DFT results

When Hg(Ga) in zincblende gallium(III) phosphide (charge 0, spin 1/2, about Cs symmetry, nucleus: P with 4 Ga at 2.36 to 2.37 Å, 3.76 Å from the atom with the most spin, mean of 2 alike) is calculated with HSE06 hybrid DFT (remark: probably depends on the cell's size; sensitive to the k-mesh; the isotropic part lacks core polarization), the smallest-magnitude principal value of the ³¹P hyperfine tensor is -1.55 MHz, the median-magnitude eigenvalue of A(³¹P) is -2.04 MHz and the ³¹P HFC A_zz (principal value of largest magnitude) is 54.3 MHz. We ran r²SCAN+rVV10 on a free-standing 4-cation-layer film of hexagonal P-3m1 La2O3 with (0001) faces (hkl for a 3.9 × 3.9 × 6.1 Å cell, 2×2 in-plane cell, +3 HF per face per 53 Å²) (remark: not checked against measurements; the film left that phase as it relaxed, and what it became depends on the search; the phase may yet survive in DFT) and found that its excess stress per surface in the direction of the 7.86 Å cell edge (positive values tensile) is -0.06 N/m, its half the slab's total excess 2D stress perpendicular to the 7.86 Å lattice vector (tensile positive) is -0.56 N/m and its excess shear stress abs(σ_12) per slab surface (axis 1 along the 7.86 Å lattice vector) is 0.00 N/m. When diffusion of the pair of substitutional Cl and a vacancy on Rh sites in bulk CsCl-type RhAl is calculated with DFT (PBEsol) (remark: not checked against measurements), the migration barrier E_m is 3.71 eV. We ran ωB97M-V//r²SCAN+rVV10 on the reaction N-H* + Ni(acac)2 → N-Ni(acac)* + Hacac (first ligand exchange) on (0001) surface of β-Si3N4 covered by 6.0 NH2 and 6.0 NH per nm² (lateral cell area of 1.50 nm²) (remark: not checked against measurements) and found that its precursor-state adsorption energy before reaction (negative = bound) is -1.62 eV, its energy change on going from the separated reactants to the separated products is 0.79 eV, its E(separated products, best site found) − E(separated reactants) is -0.29 eV, its reaction energy ΔE, separated reactants → adsorbed products (before desorption) is -0.10 eV and its desorption energy of the gaseous product is 0.89 eV. When an O atom (bonded to 2 In and 2 Zn; to 3 In and 2 Zn without the defect; 2.54 Å from the defect) at an O vacancy holding one H (charge +1; as H on metal; the missing O was bonded to 1 In, 1 Ga and 1 Zn; nearest metals Ga at 1.8 Å, Zn at 1.9 Å, In at 2.3 Å, Ga at 3.2 Å and Ga at 3.5 Å) in amorphous In-Ga-Zn-O (In:Ga:Zn = 3:2:1) is calculated with HSE06 on r²SCAN geometries (remark: such values missed their lab check; a learned potential made the glass), the ¹⁷O quadrupole coupling constant (C_Q) is -1.68 MHz. We ran r²SCAN-D4//ωB97X-D3(BJ) on the gas-phase ion-pair formation e⁻ + YCl3(PMe3) → YCl3⁻ + PMe3⁺ + e⁻ (remark: not checked against measurements) and found that its thermodynamic threshold energy at 0 K is 7.42 eV. When an O atom (bonded to 4 Zn; 3.26 Å from the defect) at an O vacancy holding one H (charge +1; as H on metal; the missing O was bonded to 1 Ga and 3 Zn; nearest metals Zn at 1.8 Å, Zn at 1.8 Å, Zn at 2.7 Å, Zn at 2.9 Å and Ga at 2.9 Å) in amorphous In-Ga-Zn-O (In:Ga:Zn = 1:3:6) is calculated with r2SCAN meta-GGA (remark: not checked against measurements; a learned potential made the glass; includes a lasting rearrangement of the glass; without the cell's charged background, about 0.2 eV higher per unit of positive charge; with the core hole its sign may differ), the O 1s binding energy shift in the initial-state approximation, relative to the O mean in the pristine film is 0.07 eV and the initial-state contribution to the O 1s binding energy shift, referenced to the same atom with no defect present is 0.06 eV. When SiH3Cl* dissociation to SiH2Cl* + H* on the (100) face of Ni-terminated δ-Ni2Si, axes chosen so that b < a < c, carrying 5.7 Cl per nm² (lateral cell area: 1.05 nm²) is calculated with r²SCAN+rVV10//rev-vdW-DF2 (remark: the same calculation in rev-vdW-DF2 missed its lab check on clean surfaces' barriers; the layer rearranges into a higher form than its reference, and a lower one may exist; the barrier may be too high, as the path starts above the reactants' lowest state), the E_a from the adsorbed reactant is 0.39 eV. When the dissociation of adsorbed SiClF into adsorbed SiF and Cl on the Co/Si-terminated CoSi2(110) surface is calculated with RPBE//rev-vdW-DF2, the E_a from the adsorbed reactant is 0.38 eV. We ran HSE06 on r²SCAN geometries on an O atom (bonded to 3 Ga; 3.10 Å from the defect) at an O vacancy (charge 0; the missing O was bonded to 3 Ga; nearest metals Ga at 1.5 Å, Ga at 1.6 Å, Ga at 2.4 Å, In at 3.4 Å and Ga at 3.4 Å) in a-InGaO (In:Ga = 1:1) (remark: such values missed their lab check; a learned potential made the glass) and found that its ¹⁷O quadrupole coupling constant (C_Q) is 6.28 MHz. When a Zn atom (neighbours O at 1.95, 1.99, 2.13 and 2.28 Å; H at 1.69 Å; nearest metal Ga at 2.79 Å; 1.69 Å from the defect) at interstitial H (charge -1; as H on metal; nearest metals Zn at 1.7 Å, Ga at 1.9 Å, Zn at 2.4 Å, Ga at 2.5 Å and In at 3.4 Å) in amorphous In-Ga-Zn-O (In:Ga:Zn = 1:2:1) is calculated with HSE06 ΔSCF on r²SCAN geometries (remark: not checked against measurements; a learned potential made the glass; usually not the lowest form at this charge; without the cell's charged background, about 0.2 eV higher per unit of positive charge), the Zn 2p XPS binding energy shift vs. the mean over Zn atoms in the defect-free film is -0.06 eV. When a Ga atom (bonded to 4 O at 1.83 to 1.87 Å) (the higher in coupling of 2 such) in a-GaZnO (Ga:Zn = 2:1) (quenched structure 5, no defects) is calculated with r²SCAN with semicore states (remark: such values missed their lab check; a learned potential made the glass), the C_Q(⁷¹Ga) is 15.3 MHz.